DFT results

1. aminated (001)-oriented monoclinic HfO₂ with surface densities of 3.8 nm⁻² for bridging NH₂ and 3.8 nm⁻² for bridging OH, surface Hf atom (bonded to 5 O and N, and to O of the adsorbate; 1.2 Å below the adsorbate-free surface's top heavy atom; one of 2 alike) beside reacted acetylacetone (enol) (split into C5H7O2 (on Hf) and H (on N)), surface concentration Γ = 0.95 nm⁻²: HSE06 ΔSCF on r2SCAN+rVV10 geometries (remark: its lab check passed, but had no case like this; the surface is metastable, as it has a lower form; other products may be lower; less sure for a transition metal in a compound) core-level Hf 4f7/2 binding-energy shift (relative to the substrate's own line) -0.09 eV